Calculated properties

1. InTe in I4/mcm, Sr substituting for In (4-fold site), 1 in 16: PBEsol calculated ε(lowest unoccupied) − ε(highest occupied) 0.000 eV
2. HfGeO4 in P21212, (010) surface, 10.0 Å film: LDA electron affinity χ 3.83 eV
3. MgZn2Se2Te in No. 44, Ag dopant on a Mg site (Ag_{Mg}), 1 out of 5: HSE06 calculated largest gap near EF 1.160 eV, calculated ε(lowest unoccupied) − ε(highest occupied) 0.575 eV, net spin magnetization integrated over the cell 1 μB, highest spin moment of any atom 0.225 μB
4. GdSi (gadolinium monosilicide) in No. 62, (010) surface plane, 3.8 Å thin film: HSE06 (remark: doubtful: the gap is so narrow that the bands may be crossed or inverted) calculated band-gap energy 0.10 eV